{"formula": "cubic MgO", "sg": "Fm-3m", "case": "point defect Au(Mg), lowest-energy structure taken separately for each charge", "xc": "DFT-HSE06", "remark": "the spin is unsure; not checked against measurements", "donor level (+1/0) above Ev [eV]": 2.41, "pressure coefficient of the (+1/0) transition level relative to the valence band maximum [meV/GPa]": 17, "pressure coefficient of EC − ε(+1/0) [meV/GPa]": 47}
{"formula": "monoclinic HfO2", "sg": "P21/c", "case": "point defect N(O), charge state -1, 4-fold coordinated O site, C1 symmetry", "xc": "PBEsol at r2SCAN's lattice", "mean N–Hf distance (defect N to 4 Hf neighbours) [Å]": 2.135}